Crystal, Symmetry, System, Method, Result
tetragonal HfZrNi₂Cu₂Al₂, #115, -, r2SCAN, plasma frequency 3.60 eV; rms Fermi velocity 4.29 ×10⁵ m/s; resistivity times mean free path 16.8 ×10⁻¹⁶ Ω m²; lowest plasma frequency 3.60 eV; highest plasma frequency 3.62 eV; resistivity times mean free path along best axis 16.7 ×10⁻¹⁶ Ω m²
Cd3O2, Cc, -, r2SCAN, formation energy -0.9 eV/atom
tetragonal Sr₂CaZn₃, #123, -, r2SCAN, "electrons per atom (filled shells, Zn 3d) 10; band centre from the Fermi level (filled shells, Zn 3d) -7.19 eV"
K2LaAcO4, P2/m, -, r2SCAN, electron mass (at 8° from [101]) 0.53 m_e; electron mass (along b) 0.64 m_e; electron mass (at 8° from [10−1]) 0.76 m_e
hexagonal SrCo₂Si, #194, -, r2SCAN, plasma frequency 4.03 eV; rms Fermi velocity 7.55 ×10⁵ m/s; resistivity times mean free path 25.0 ×10⁻¹⁶ Ω m²; lowest plasma frequency 0.09 eV; highest plasma frequency 4.93 eV; resistivity times mean free path along best axis 16.7 ×10⁻¹⁶ Ω m²
tetragonal NiPd₅Cu₄, #123, -, r2SCAN, "electrons per atom (filled shells, Ni 3d) 8.7; band centre from the Fermi level (filled shells, Ni 3d) -2.06 eV; electrons per atom (filled shells, Pd 4d) 9.5; band centre from the Fermi level (filled shells, Pd 4d) -2.64 eV; electrons per atom (filled shells, Cu 3d) 9.8; band centre from the Fermi level (filled shells, Cu 3d) -2.03 eV"
orthorhombic Zr₆Ru₅Pt, #71, -, r2SCAN, absorption of a small sphere in water (400 to 700 nm) 12 μm²/μm³; absorption of a small sphere in water (700 to 1350 nm) 5.5 μm²/μm³
tetragonal Li₄SrIn₈, #139, -, r2SCAN, volume 23 Å³/atom
Pb5(PO4)3Br, P63/m, -, r2SCAN shifted to the HSE06 gap, refractive index at long wavelengths 2.03; electronic permittivity 4.11; refractive index at 589 nm 2.08; birefringence at long wavelengths 0.006; birefringence at 589 nm 0.007; Abbe number 29
AuSe2, P21/m, -, r2SCAN, mean Bader basin volume (Au) 23.4 Å³; mean Bader basin volume (Se) 24.3 Å³
K3SiTe3, C2/m, -, r2SCAN+rVV10, formation energy -1.0 eV/atom
RbPuGe2Cl8, P-1, -, r2SCAN+U, energy above hull 67 meV/atom; density 3.23 g/cm³
monoclinic UPu₂F₈, #12, -, r2SCAN+U, "electrons per atom (filled shells, Pu 5f) 5.6; band centre from the Fermi level (filled shells, Pu 5f) -1.45 eV; electrons per atom (filled shells, F 2p) 5.5; band centre from the Fermi level (filled shells, F 2p) -7.83 eV"
monoclinic Zn₂ZrF₈, #12, -, r2SCAN, field gradient Vzz (Zn) 3.50 ×10²¹ V/m²; field gradient's asymmetry (Zn) 0.90; quadrupole coupling size (Zn) 10.3 MHz; highest NQR line (Zn) 2.78 MHz; field gradient Vzz (Zr) 8.84 ×10²¹ V/m²; field gradient's asymmetry (Zr) 0.07
monoclinic CsNbO(P₂O₇), #14, -, r2SCAN with spin–orbit coupling, valence spin splitting 0.00 meV; valence spin splitting coefficient α 0.00 eV Å; conduction spin splitting 0.00 meV; conduction spin splitting coefficient α 0.00 eV Å
orthorhombic Zn₆GaAl₅, #65, -, r2SCAN, elastic constant (C44) 13.0 GPa; elastic constant (C55) 13.5 GPa; elastic constant (C66) 22.5 GPa
orthorhombic Ba₂NiRhBi₄, #38, -, r2SCAN+rVV10, mean Bader charge (Ba) 1.26 e; mean Bader charge (Ni) -0.32 e; mean Bader charge (Rh) -0.72 e; mean Bader charge (Bi) -0.37 e
tetragonal La₁₀Sn₄O₃, #139, -, r2SCAN, reflectance (450 nm) 43 %; reflectance (550 nm) 46 %; reflectance (633 nm) 49 %; reflectance (650 nm) 49 %
triclinic NiRh₂Cu₆, #2, -, r2SCAN, bulk modulus 189 GPa
monoclinic YSb₃S₆, #11, Sb-121 Moessbauer spectrometry, r2SCAN+rVV10, mean isomer shift against InSb -5.74 mm/s
trigonal Hf₃TiC₂As₂, #156, -, r2SCAN, "electrons per atom (filled shells, Hf 5d) 2.9; electrons per atom (filled shells, Ti 3d) 2.8; band centre from the Fermi level (filled shells, Ti 3d) -2.43 eV; electrons per atom (filled shells, C 2p) 3.4; band centre from the Fermi level (filled shells, C 2p) -3.37 eV; electrons per atom (filled shells, As 4s) 1.5"
tetragonal Hf₄Co, #87, -, r2SCAN, nearest neighbours (Hf–Co) 2.75 Å
hexagonal CoTa₃S₆, #182, -, r2SCAN, "sizes of spin moments (with spin-orbit coupling, Co) 2.08 μB"
cubic Cs₄HF₃, #221, -, r2SCAN+rVV10, formation energy -2.3 eV/atom